DFT results

Compound  Symmetry  System  Method  Defect formation energy [eV]
Sc2InAl2N5  Cm  neutral Al vacancy (6-fold site), 30-atom cell, from the pure elements  PBE  6.9